Simulation summary

single adsorbed Pd atom on θ-TaN(0001) bearing a full NH layer at the next N positions; RPBE (remark: the same calculation in r2SCAN+rVV10 missed its lab check on metal adatoms; an idealized termination); energy of adsorption from the free atom (negative for stable adsorption) -0.343 eV
ruthenium (space group No. 225), uniaxial strain εzz, z ⊥ (111), εxx = εyy = εxy = 0; r²SCAN (remark: run without spin, though a magnetic state lies lower at the highest stress; past the first instability in r2SCAN); true tensile stress at 6% strain 31.7 GPa; true tensile stress at 9% strain 41.8 GPa; true tensile stress at 12% strain 48.6 GPa; true tensile stress at 15% strain 52.6 GPa; true tensile stress at 18% strain 54.3 GPa; true tensile stress at 21% strain 54.3 GPa
(2×1) phase of H-covered Ge(001), reaction GeCl4(g) + H* → GeCl3* + HCl(g) (exchange with a surface group; the two bonds swap partners) at a surface Ge atom, in-plane supercell area 2.56 nm²; HSE06-D3(BJ)//r2SCAN+rVV10 (remark: not checked against measurements); reaction energy from separated reactants to separated products -0.72 eV
polar orthorhombic ZrO2 (space group 29) with cation-site Sc at 12.5% and compensating O vacancies on 3.12% of the O sublattice, uniform switching with polar-spacer interchange, (111) film, ε_biax = 0%, one quasirandom Zr28Sc4O62 cell; r²SCAN (remark: the same calculation in r2SCAN+rVV10 missed its lab check; the polar phase is strongly distorted; real films switch at far lower fields); intrinsic Ec from the steepest slope of the path (forward) 6.3 MV/cm; Ec (intrinsic, max. path slope, backward) 2.6 MV/cm
silicon carbodiimide nitride (space group No. 41), Ni-on-Si substitution, Δμi = 0 for all elements, relative to the elemental phases; rev-vdW-DF2 with HSE06 band edges (remark: not checked against measurements); ΔHf (EF = E_VBM + Eg/2) 5.17 eV; ground-state defect charge for EF − EV = Eg/2 -1 e
clean anatase TiO2(101), surface Ti atom (bonded to 5 O, and to O of the adsorbate; 0.7 Å below the adsorbate-free surface's top heavy atom) beside intact adsorbed H2O2, θ = 0.86 nm⁻²; PBEsol ΔSCF on r2SCAN+rVV10 geometries (remark: its calibration, in a metal, may not carry over; less sure for a transition metal in a compound); binding energy Eb of the titanium 2p3/2 level with respect to the vacuum level of the surface without adsorbates (calibrated to one measured line) 462.99 eV
Si-O bond breaking by H3PO4(aq) in SiO2 modeled as a Si(OH)F2-OSiH3 cluster, extra explicit waters: 4, etchant: 1 M, mechanism: associative; ωB97M-V/SMD//B3LYP-D4 (remark: this method missed its lab check); Gibbs free energy barrier at 25 °C (largest rise from the reactants or any preceding minimum) 48.0 kJ mol⁻¹; log10(k_Eyring/s⁻¹) per bond at 25 °C with 1 mol/L etchant 4.4; log k2 (Eyring, per bond, k2 in M⁻¹ s⁻¹, 25 °C, infinite dilution) 4.4
4H-silicon carbide, defect pair of N at an interstitial site and a P-on-Si substitution, 4H polytype, charge +1, C1 symmetry, local vibrational mode: the 2nd highest of 4, mainly a stretch of C-P; RPBE at r2SCAN's lattice; wave number within the harmonic approximation 1013 1/cm
the aqueous cleavage of the Si-Si bond of Si(OH)3-Si(GeH3)3 (a cluster model of SiGe) by F⁻, 3 further explicit waters, etchant at 1 mol/L, associative path; ωB97M-V/SMD//B3LYP-D4 (remark: this method missed its lab check); ΔGPC relative to isolated reactants (T = 25 °C) -72.9 kJ mol⁻¹
rearranged form of bare C54-TiSi2(001), after adsorbing 11.5 F per nm², reaction HF(g) → F(surface) + 1/2 H2(g), 1.57 nm² slab cell; r2SCAN+rVV10 (remark: not checked against measurements; a rebuilt layer, which a real surface needn't reach); mean ΔE_rxn from zero up to this coverage -1.61 eV
HZO (space group No. 4), Cr at an interstitial site, alloy with an ordered atomic arrangement; HSE06; nearest-neighbour Cr–O distance, charge state +5 1.67 Å; nearest-neighbour Cr–O distance, charge state +4 1.81 Å; nearest-neighbour Cr–O distance, charge state +3 1.89 Å; nearest-neighbour Cr–O distance, charge state +2 1.93 Å; nearest-neighbour Cr–O distance, charge state +1 1.95 Å; nearest-neighbour Cr–O distance, charge state -1 1.96 Å
hydroxylated monoclinic HfO2(-111), with 2.3 terminal OH and 2.3 bridging OH per nm², O atom (in C6H14O2Ti; bonded to C and Ti) of the adsorbed product of the step O-H* + O-Ti(OiPr)3* → (O)2Ti(OiPr)2* + iPrOH (earlier: Ti(OiPr)4 binds at O-H and loses OiPr as iPrOH), coverage 0.76 per nm²; r2SCAN ΔSCF on r2SCAN+rVV10 geometries (remark: not checked against measurements; the product may have lower forms); O 1s core-level shift (CLS) vs. O bonded to C and Ti in gas-phase Ti(OiPr)4 -0.10 eV; initial-state part of the O 1s shift (relative to O bonded to C and Ti in gaseous Ti(OiPr)4) 0.89 eV; final-state (screening) part of the O 1s shift (relative to O bonded to C and Ti in gaseous Ti(OiPr)4) -0.99 eV